Simulation summary

r2SCAN+rVV10 predicts that the band of the wag of SiH2 bonded to Cl and Si (one mode per cell) at the reacting site after the step SiH2Cl2(g) → SiH2Cl* + Cl* (at the two atoms of one dimer (bare Si and bare Si)) on otherwise H-covered Si(001)-2×1 (2.4 nm² cell) (remark: not checked against measurements; this method's intensities are noisy on Si and Ge, and weak ones by twofold or more; the product may have lower forms) has an out-of-plane IR intensity per cell of 100 km/mol.
rev-vdW-DF2 predicts that the band of the O-H stretch of weakly hydrogen-bonded OH bonded to Si (2 modes per cell) at the reacting site before the step O-H* + HfBr4 → O-HfBr3* + HBr on (101) surface of α-cristobalite SiO2 with 4.9 Q³ silanols/nm² (A_cell = 1.6 nm²) (remark: not checked against measurements) has an out-of-plane IR intensity per cell of 34 km/mol.